DFT results

crystal  space group  case  theory  result
ordered In0.375Ga0.375Al0.25As  Cm, No. 8  Al-site Be (site 1 of 2), 1 out of 6  PBEsol  lattice constant a 7.098 Å; lattice constant b 4.099 Å; lattice constant c 26.96 Å; mean distance from the doped site to its 4 nearest neighbours 2.315 Å; change in volume per atom -1.315 %
ordered Al0.75Ga0.25P0.25Sb0.75  Pm, No. 6  -  PBEsol  formation energy -0.14 eV/atom